Formula & Space group & Case & Method & Result \\
\hline
iridium & #225 & Te on Ir's site at the intrinsic stacking fault on (111) & DFT-r2SCAN & Bader charge of Te (on the site nearest the fault plane) 0.73 e; distance from Te to its nearest atom (on the site nearest the fault plane) 2.756 Å; Bader charge of Te (far from the fault) 0.72 e; distance from Te to its nearest atom (far from the fault) 2.756 Å; relaxation volume (far from the fault) 5.9 Å³ \\
gaseous bis(trimethylsilyl)tellurium (Te(SiMe3)2) & - & Te atom (bonded to 2 Si), isolated, in vacuum & r2SCAN on r2SCAN+rVV10 geometries & Bader charge of Te (ground state) -0.92 e; Bader charge of Te (with the core hole, counting its charge) -0.55 e \\